Simulation summary

Formula, Symmetry, Method, Result, experiment
Nb3Au2, No. 139, r²SCAN, plasma energy ħω_p along a 4.6 eV; plasma frequency ω_p along c 3.6 eV, -
HfZr3C4, No. 221, r²SCAN, plasma frequency ω_p 3.1 eV; RMS Fermi speed 0.64 ×10⁶ m/s; electron–phonon coupling-weighted log-average phonon energy ħω_log 41 meV; ħω̄_2 50 meV; λ⟨ω²⟩ 470 meV²; energy below which phonons contribute 50% of the EPC constant λ 55 meV, -
EuZn2Ge2, No. 129, GGA-PBEsol, plasma frequency per spin channel 2.5 eV; single-spin density of states at the Fermi energy 0.21 per eV per atom; electron-phonon coupling strength for carriers of either spin 0.22; electron–phonon transport coupling constant λ_tr for carriers of either spin 0.31, -
C40 TaSi2, No. 181, PBEsol+SOC, plasma frequency ω_p 3.5 eV; RMS Fermi speed 0.43 ×10⁶ m/s; total DOS at the Fermi level (both spins) 0.36 per eV per atom; total e–ph coupling constant 0.40; transport e-ph coupling strength (λ_tr) 0.38; phonon energy at which the cumulative transport electron-phonon coupling reaches half its total 20 meV, plasma energy 2.7 eV (optical)